Calculated properties

With PET-OMat corrected by r²SCAN, we obtain for double perovskite NbNdBa$_2$O$_6$ a size of the mean linear thermal expansion from 300 to 1200 K of 10.3 10⁻⁶/K.